Calculated properties

## Sn2SSe3 in Pmn21, sheet, 1 layer
r²SCAN+rVV10 results
remark: doubtful
ionization potential (IP): 6.36 eV

## BaAu2InBi in I-4m2, no. 119, (100) facet, thickness t = 9.4 Å
HSE06 results
remark: doubtful: it includes the strain energy of another functional's geometry
surface energy: 0.56 J/m^2

## MgHfNiZn in F-43m, no. 216
GGA-PBEsol results
C44: 75.50 GPa
Hill-averaged Poisson ratio: 0.300
longitudinal wave speed cL in a polycrystal: 4.642 km/s
shear sound speed (polycrystalline): 2.482 km/s
θD from the mean sound velocity: 331.2 K

## Nb4Ru5Zn in P4/mmm, no. 123, (110) facet, thickness t = 6.7 Å
MACE-MPA-0 (machine-learned potential) results
surface energy: 1.84 J/m^2

## TlInF3 in C2/m, no. 12, (010) facet, thickness t = 4.4 Å
r²SCAN results
ionization potential (IP): 6.75 eV

## Rb2NaP in P63/mmc, (10-10) surface, 13.7 Å film
r²SCAN+SOC results
ionization potential (IP): 2.23 eV

## Hf3Zr3C2N4 in P3m1, no. 156, P_C (next to 6 Zr), 1-in-6 replacement
r²SCAN results
a: 3.278 Å
c-axis length: 16.05 Å
average distance from the dopant site to its 6 nearest neighbors: 2.479 Å
ΔV_atom/V_atom: 2.314 %

## Ba3SrSe3Te in Immm, no. 71
GGA-PBEsol results
harmonic mean of the directional hole effective masses: 0.406 m₀
GH: 22.46 GPa
modulus of elasticity (Hill average): 56.46 GPa
maximum zone-centre phonon frequency ω_max of the modelled cell: 142.6 cm^-1
formation energy referenced to the I4/mmm phases of Ba4Se3Te and Sr4Se3Te: 10.31 meV atom⁻¹
Hill-averaged Poisson ratio: 0.257

## NbN (niobium(III) nitride) in I4_1md, no. 109, (110) facet, thickness t = 7.1 Å
HSE06 results
theoretical bandgap energy: 0.52 eV
measured: bulk NbN (phase not stated): band gap = 0 eV (a metal, no gap)

## Ta2WMoS8 in P-6m2, Sb substituting for S (site 2 of 4), 3.12% Sb
rev-vdW-DF2 results
density of states N(E) averaged over approximately EF ± 0.4 eV: 0.437 states/eV per atom

## PtAg3, (010) surface slab, ~8 Å slab cut parallel to the {110} planes of the cubic parent structure
HISS results
theoretical bandgap energy: 0.00 eV

## Pt4SSe2Te5 in P3m1, no. 156, neutral V_Se (site 2 of 2), 36-atom host supercell, chemical potentials taken from the elemental phases
mBEEF results
remark: doubtful: it includes the strain energy of another functional's geometry
defect formation energy: 1.31 eV

## IrAgCu2Al4 in P3m1, no. 156, neutral Al_Ir, 32-atom host supercell, chemical potentials taken from the elemental phases
OFR2 results
remark: doubtful: it includes the strain energy of another functional's geometry
defect formation energy: 3.11 eV

## InPbClI2 in Cmcm, no. 63, two-dimensional structure, 3-layer slab
HSE06 results
theoretical bandgap energy: 2.76 eV

## Nb6Mo5Rh in Immm, no. 71, (001) facet, thickness t = 20.3 Å
HSE06 results
theoretical bandgap energy: 0.00 eV

## pyrite-type palladium diselenide, Lu_Pd, 1-in-8 replacement
MS0 results
energy of substitution: -2.57 eV

## Y8Si3Te3Se in R-3m, no. 166, neutral Se_Si, 30-atom host supercell, chemical potentials taken from the elemental phases
optPBE-vdW results
remark: doubtful: it includes the strain energy of another functional's geometry
defect formation energy: -2.02 eV

## MgTi2C in P6_3/mmc, no. 194
vdW-DF3-opt2 results
density of states N(E) averaged over approximately EF ± 0.2 eV: 0.776 states/eV per atom

## La2Au4GaSi3 in C222, no. 21, Al_Si (4-fold site), 1-in-9 replacement
r²SCAN results
a: 6.170 Å
unit-cell parameter b: 6.172 Å
c-axis length: 10.49 Å
average distance from the dopant site to its 4 nearest neighbors: 2.616 Å
ΔV_atom/V_atom: 0.308 %

## Zr3Fe in P4/mmm, no. 123, (110) facet, thickness t = 6.8 Å
EAM (force field) results
surface energy: 1.78 J/m^2

## PtNi2Cu3 in R-3m, no. 166, (0001) facet, thickness t = 18.8 Å
r²SCAN results
average nearest-neighbor distance: 2.533 Å
film thickness (nucleus to nucleus): 16.75 Å
shortest nearest-neighbor distance: 2.525 Å

## Ti10Sn7 in P-31m, no. 162, vanadium incorporated on the titanium sublattice (14-fold site), 1-in-20 replacement
GGA-PBEsol results
energy of substitution: 0.72 eV

## SrYPb6 in Fm-3m, no. 225
HSE06 results
density of states N(E) averaged over approximately EF ± 0.4 eV: 0.416 states/eV per atom

## CsRb4F5 in C2/m, no. 12, (100) facet, thickness t = 11.6 Å
HSE06 results
conduction band minimum below the vacuum level: 1.05 eV